* Si4O7Te in P-62c, no. 190: r2SCAN meta-GGA bulk modulus K 17 GPa
* TiTa3Ni12 in P4/mmm: r2SCAN meta-GGA bulk modulus K 235 GPa
* WRe2Ge in Fm-3m, no. 225: r2SCAN meta-GGA bulk modulus K 303 GPa
* Zr2TiMoSi2 in P-4m2, no. 115: r2SCAN meta-GGA bulk modulus K 161 GPa
* Ta4C3N in I4/mmm, no. 139: r2SCAN meta-GGA bulk modulus K 335 GPa
* scandium monogermanide (ScGe) in P63/mmc, no. 194: r2SCAN meta-GGA bulk modulus K 81 GPa
* Cu7Si2 in Cmcm, no. 63: r2SCAN meta-GGA bulk modulus K 163 GPa
* BaNi2P4 in Fddd, no. 70: r2SCAN meta-GGA bulk modulus K 103 GPa